W2BSi in P-6m2 / r²SCAN / C13 198.7 GPa / C33 501.5 GPa / C44 204.0 GPa / Drude plasma energy ħω_p averaged over directions 4.686 eV / in-plane Drude plasma frequency 4.149 eV / unscreened plasma frequency along c 5.606 eV
T2-MgAl2C2, ε_[11-20] = -1%, uniaxial / GGA-PBEsol / average transverse strain 0.263 %